Computed values

interstitial H₂ molecule in amorphous In-Ga-Zn oxide (In:Ga:Zn = 4:1:1)
functional: DD-PBE0
remark: a learned potential made the glass; not checked against measurements
std. dev. among sites neighboring voids of the lowest single-hop activation barrier from H₂ to one metal-coordinated H plus a hydroxyl (charge 0): 0.21 eV
standard deviation across sites adjoining voids of the lowest barrier height ΔE‡ for one-step relocation of H₂ (net charge 0): 0.59 eV